amorphous Ga-Zn-O with Ga:Zn = 1:5, Zn atom (bonded to 4 O at 1.91 to 2.28 Å), defect-free, quenched sample 6 / LAK on r²SCAN geometries (remark: such values missed their lab check; a learned potential made the glass) / quadrupole coupling C_Q of ⁶⁷Zn: 30.6 MHz
amorphous In-Zn oxide (In:Zn = 1:5), Zn atom (bonded to 4 O; 3.29 Å from the defect) at an O vacancy holding one H (charge +1; as H on metal; the missing O was bonded to 1 In and 3 Zn; nearest metals Zn at 2.1 Å, Zn at 2.2 Å, Zn at 2.4 Å, In at 2.4 Å and Zn at 3.1 Å) / r²SCAN (remark: such values missed their lab check; a learned potential made the glass) / quadrupole coupling C_Q of ⁶⁷Zn: 12.4 MHz / field-gradient asymmetry η: 0.43
amorphous In-Zn-O with In:Zn = 1:2, Zn atom (bonded to 4 O; 2.76 Å from the defect) at an O vacancy (charge +2; the missing O was bonded to 4 Zn; nearest metals Zn at 2.0 Å, Zn at 2.4 Å, Zn at 2.8 Å, Zn at 2.8 Å and Zn at 3.1 Å) / LAK on r²SCAN geometries (remark: such values missed their lab check; a learned potential made the glass; includes a lasting rearrangement of the glass) / quadrupole coupling C_Q of ⁶⁷Zn: 25.3 MHz